Task: estimate the DFT (r2SCAN) result for KAc(SO4)2 in P-1.
Answer: calculated VBM–CBM gap 6.77 eV

Task: estimate the DFT (r2SCAN) result for TiCr2Ni9 in No. 123.
Answer: average Bader charge of Ti 1.45 e, average Bader charge of Cr 0.84 e and average Bader charge of Ni -0.35 e

Task: estimate the DFT (r2SCAN) result for Ru(TeO3)2 in No. 14.
Answer: V/N 16.3 Å^3/atom

Q: What does DFT (r2SCAN) give for HfPTe in No. 71?
A: The V/N is 22.7 Å^3/atom.

Task: estimate the hybrid DFT (HSE06) result for Cs2AuBr in No. 123.
Answer: calculated VBM–CBM gap 2.67 eV

Q: What does hybrid DFT (HSE06) give for Cs2TlInF6 in Fm-3m?
A: The calculated min. direct gap is 5.84 eV, the calculated SOC-corrected band gap is 5.19 eV and the calculated direct gap Eg,dir with spin-orbit coupling included is 5.70 eV.

Task: estimate the DFT (r2SCAN) result for Ta3In in No. 123.
Answer: mean Bader basin volume V_Bader of Ta 18.0 Å³ and mean Bader basin volume V_Bader of In 20.9 Å³

Q: What does DFT (r2SCAN) give for NaCa2SbO in No. 123?
A: The non-SOC r2SCAN band gap is 1.04 eV.

Q: What does r2SCAN+rVV10 give for Cr2TaTe6 in No. 12?
A: The N_3d(EF) of Cr in states/(eV·Cr atom) is 0.17, the N_5d(EF) of Ta in states/(eV·Ta atom) is 0.54, the N_5s(EF) of Te in states/(eV·Te atom) is 0.005 and the N_5p(EF) of Te in states/(eV·Te atom) is 0.28.

Task: estimate the r2SCAN+U result for BaSrFe4O8 in No. 162.
Answer: formation energy per atom -2.17 eV per atom

Q: What does hybrid DFT (HSE06) give for Cr3Al in Fm-3m?
A: The calculated VBM–CBM gap is 0.00 eV.

Q: What does r2SCAN+U shifted to the HSE06 gap give for MnCrGeF6 in Cc?
A: The long-wavelength limit of the optical refractive index n∞ is 1.55, the ε_inf is 2.39, the RI at 589 nm is 1.57, the long-wavelength birefringence is 0.020, the birefringence at a wavelength of 589 nm is 0.022 and the Abbe no. is 41.